1. cassiterite (stannic oxide), In<sub>Sn</sub>-Al<sub>Sn</sub>, q = -1, S = 1/2, approximate Cs symmetry: PBEsol on HSE06 geometries total spin population on the Al atoms -0.01 electrons, total spin population on the In atoms 0.00 electrons, total spin population on the O atoms 1.03 electrons, total spin population on the Sn atoms -0.02 electrons
2. α-cristobalite SiO2(101) with 4.9 single silanols per nm², band of the wag of CH2 bonded to C and O (the higher in wavenumber of 2 such; one mode per cell) at the reacting site after the step O-HfCl3* + glycol → O-HfCl2(OCH2CH2OH)* + HCl (earlier: HfCl4 binds at O-H and loses Cl as HCl), 1.6 nm² cell: r²SCAN+rVV10 (remark: not checked against measurements; the product may have lower forms) surface-normal component of the infrared intensity per cell 1.0 km/mol